First-principles data

DD-r²SCAN run on baddeleyite-type HfO2, H–Ca complex (H_i–Ca_Hf), charge-state-specific ground-state geometry (remark: not checked against measurements) finished: min eig(Pij), elastic dipole tensor, q = -1, EF − E_VBM = 0 (positive for expansion) = 6.6 eV, intermediate principal value of the force dipole tensor (elastic dipole, positive for dilation of the crystal) in the -1 charge state, EF at the valence band top = 8.8 eV, highest elastic dipole principal value for the defect with charge -1, Fermi level at the top of the valence band (expansion positive) = 17.9 eV
HSEsol run on rutile GeO2 [P42/mnm], Al on Ge's site next to Ga on Ge's site, in its lowest form at each charge (remark: the supercell may bias an open shell's anisotropy; not checked against measurements) finished: min eig(Pij), elastic dipole tensor, q = -1, EF − E_VBM = 0 (positive for expansion) = 2.0 eV, intermediate principal value of the force dipole tensor (elastic dipole, positive for dilation of the crystal) in the -1 charge state, EF at the valence band top = 6.0 eV, highest elastic dipole principal value for the defect with charge -1, Fermi level at the top of the valence band (expansion positive) = 7.6 eV
HSE06 run on rhombohedral perovskite AlLaO3, H–Hf complex (H_i–Hf_Al), charge-state-specific ground-state geometry (remark: rough, as the host's stress is far from linear; the supercell may bias an open shell's anisotropy; not checked against measurements) finished: min eig(Pij), elastic dipole tensor, q = +1, EF − E_VBM = 0 (positive for expansion) = 17.7 eV, intermediate principal value of the force dipole tensor (elastic dipole, positive for dilation of the crystal) in the +1 charge state, EF at the valence band top = 24.2 eV, highest elastic dipole principal value for the defect with charge +1, Fermi level at the top of the valence band (expansion positive) = 32.4 eV
DD-r²SCAN run on wurtzite ZnO [P63mc], Se on O's site, in its lowest form at each charge (remark: not checked against measurements) finished: min eig(Pij), elastic dipole tensor, q = +2, EF − E_VBM = 0 (positive for expansion) = 13.5 eV, intermediate principal value of the force dipole tensor (elastic dipole, positive for dilation of the crystal) in the +2 charge state, EF at the valence band top = 24.1 eV, highest elastic dipole principal value for the defect with charge +2, Fermi level at the top of the valence band (expansion positive) = 26.5 eV